Computed values

Na4Sc3CrO8 in R-3m / r2SCAN+U / Curie–Weiss temperature -7.5 K
C20H12CuN2O4 in C2/c / HSE06 hybrid DFT / calculated lowest direct bandgap 3.48 eV
Cu$_{2}$CdGeTe$_{2}$S$_{2}$ in Fmm2 / r2SCAN meta-GGA / 11 component of the elastic stiffness tensor in Voigt notation 100 GPa / 12 component of the elastic stiffness tensor in Voigt notation 29.5 GPa / 13 component of the elastic stiffness tensor in Voigt notation 52.2 GPa / 22 component of the elastic stiffness tensor in Voigt notation 109 GPa / 23 component of the elastic stiffness tensor in Voigt notation 46.9 GPa / 33 component of the elastic stiffness tensor in Voigt notation 78.9 GPa
Sc$_{3}$RuZn$_{2}$ in P4/mmm / r2SCAN meta-GGA / nearest-neighbour bond length d(Sc–Ru) 2.77 Å / nearest-neighbour bond length d(Sc–Zn) 2.89 Å